Calculated properties

PBEsol gives the BeK2O2(010) surface in No. 14 (5.7 Å film) an ionization potential of 2.6 eV.
PBEsol gives the (001) surface of CaCO3 in P-1 (6.2 Å film) an ionization potential of 5.9 eV.
PBEsol predicts that the ordered Hg0.5Mg0.5Te(11-20) surface in No. 160 (9.2 Å film) has an ionization potential of 5.4 eV.
PBEsol predicts that the (110) surface plane of zinc bromide (ZnBr2) in No. 122 (6.1 Å film) has an ionization potential of 7.0 eV.
r²SCAN gives the CrCsTe2(11-20) surface in No. 166 (8.3 Å film) an ionization potential of 3.5 eV.
r2SCAN+rVV10 gives the VBaF6(11-20) surface in No. 166 (11.1 Å film) an ionization potential of 6.2 eV.
rVV10 predicts that a 2D sheet of PtSSe in No. 12 (2 layers) has an ionization potential of 5.5 eV.
SG4 gives the Cd2BeO3(110) surface in No. 36 (15.0 Å film) an ionization potential of 5.2 eV.